DFT results

[r2SCAN] tetragonal Fe4VS4 [I4/m]: net moment = 1.08 μB/atom
[HSE06] monoclinic Co6TiSi5 [P2/m]: density of states within about 0.4 eV of the Fermi level = 0.194 states/eV per atom, spin polarisation near the Fermi level = 56.54 %, largest spin moment on one atom = 1.191 μB
[PBEsol] La2Pd6Al [P-3m1]: volume = 18.4 Å³/atom
[rVV10] trigonal InPdU [P31m], neutral In-on-Pd antisite defect (InPd) (next to 6 In and 3 U), relative to the pure elements, supercell of 27 atoms (remark: doubtful: it includes the strain energy of another functional's geometry): defect formation energy = 1.62 eV
[PET-OMat-S (machine-learned potential)] triclinic ordered In0.5Al0.5S [P-1]: volume = 26.2 Å³/atom
[HSE06] Sr3SeTeS [C2/m] (remark: doubtful): mean electron mass = 0.38 m_e
[r2SCAN] tetragonal HgPd5As [P4/mmm], neutral Hg self-interstitial (Hg_i), cell size N_atoms = 28: largest shift of a host atom = 0.159 Å
[PBEsol] (10-10) hexagonal InPdPtLa surface [P63mc], 4.0 Å thin film: work function = 3.26 eV
[PBEsol] (11-20) trigonal In2NiPt3La2 surface [P3m1], 6.9 Å thin film: surface energy = 1.18 J/m2
[HSE06] (10-10) hexagonal Bi2InPd6 surface [P-62m], 13.0 Å thin film: work function = 4.34 eV
[PBEsol] monoclinic ZnMg2S3 [Cc], substitutional In on the Mg site (InMg) (site 2 of 2), substitution level 1/12 (remark: doubtful: the moment doesn't fit the electron count, so bands are partly filled on this k-mesh): net spin moment of the cell = 0.889 μB, largest spin moment on one atom = 0.202 μB
[HSEsol] (100) tetragonal GaAg2BaGe surface [P4/nmm], 6.8 Å thin film (remark: doubtful: it includes the strain energy of another functional's geometry): surface energy = 0.83 J/m2
[r2SCAN+rVV10] (11-20) rhombohedral PbMgS2 surface [R-3m], 5.8 Å thin film: ionization energy = 4.45 eV
[PBEsol] tetragonal Sn2Ru [I4/mcm], substitutional Pt on the Ru site (PtRu), substitution level 1/8: density of states within about 0.4 eV of the Fermi level = 0.587 states/eV per atom
[MACE-MPA-0 (machine-learned potential)] tetragonal ordered Ta0.375Nb0.625 [P4/mmm], neutral vacancy on the Nb sublattice (VNb) (site 3 of 3), 32-atom host supercell, Nb-rich regime: defect formation energy = 2.70 eV
[HSE06+D3] SbSeCl [P63mc], sheet, 1 layer: calculated smallest direct gap = 2.330 eV